Calculated properties

Calculations on the (100) facet of cuprostibite (Cu₂Sb) (film thickness 10.1 Å) with r2SCAN meta-GGA (remark: doubtful: it includes the strain energy of another functional's geometry) yield a surface energy of 0.86 J/m².